formula	space group	system	method	remark	result
monoclinic In2 Mg3 S6	C2/m, monoclinic	-	r²SCAN	-	shear modulus of elasticity 42 GPa; Young's modulus E 103 GPa
Hf2SnB	P63/mmc	-	r²SCAN	-	magnetic moment 0.0 μB/atom
monoclinic Ba2 Se4 Si1	P2_1/m, monoclinic	(011) face	r²SCAN	-	specific surface energy 0.3 J/m²
Heusler Pd2MnAl	-	-	r²SCAN	-	bulk modulus B 155 GPa
monoclinic Cu1 Ta2 Te4	C2/m, monoclinic	(20-1) face	r²SCAN	-	specific surface energy 0.0 J/m²
beta-Ag2MoO4	-	-	derived from a search for surface states (r²SCAN)	may differ on a face or cut of like energy	semilocal E_g(surface)/E_g(bulk) 96 %
tetragonal Ag2 Mg1 Sn1 Te4	I-4, tetragonal	-	r²SCAN	-	high-frequency dielectric constant ε_∞ (r2SCAN) 9.35
rhombohedral Au1 Rb4 S1	R-3m, rhombohedral	-	r²SCAN+rVV10	the magnetic order is undecided	maximum atomic magnetic moment μ_max 0.06 μ_B; magnetisation μ_0M 0.04 T; abs(P(E_F)) 37 %
rhombohedral Ga1 La1 Te2	R-3m, rhombohedral	neutral V_Ga center	r²SCAN+rVV10	-	change in net magnetic moment per vacancy 0.00 μ_B
V5Al2C3	R-3m	neutral C vacancy	r²SCAN	-	change in net magnetic moment per vacancy 0.00 μ_B
TiNbGa	P63/mmc	(21-30) surface	r²SCAN	-	specific surface energy 2.4 J/m²
monoclinic Na1 Rb1 Te5	Cm, monoclinic	-	r²SCAN+rVV10	-	magnetic moment 0.0 μB/atom